First-principles data

We ran MACE-MPA-0 (machine-learned potential) on Al₃InPAs₃ (space group No. 6) and found that its formation energy is -0.43 eV per atom. When a 2D slab of MgSn₃O₄ (space group No. 25) (1-layer) is calculated with HSE06 (remark: doubtful), the electron affinity is 2.40 eV.